DFT results

We ran r²SCAN+rVV10//rev-vdW-DF2 on the reaction Mo(OH)Cl4* + H* → MoCl4* + H2O* on Mo(110) (remark: this method puts whole depositions too far uphill) and found that its ΔEr (each adsorbed species calculated separately) is 0.47 eV.
When the reaction [S]* + HfCl4 → Cl* + [S]HfCl3* at a full inhibitor layer of benzenethiol (bound by PhSH → C6H5* + S* + ½ H2; 1.9 per nm²) on clean Ru(0001) (1.57 nm² cell) is calculated with r²SCAN+rVV10 (remark: not checked against measurements), the energy change of reaction from isolated reactants to adsorbed products is -0.24 eV.